{"formula": "barium nickel arsenide (BaNi₂As₂)", "sg": "C2/m", "xc": "PBEsol", "average bond length from Ni to its 4 closest atoms [Å]": 2.339}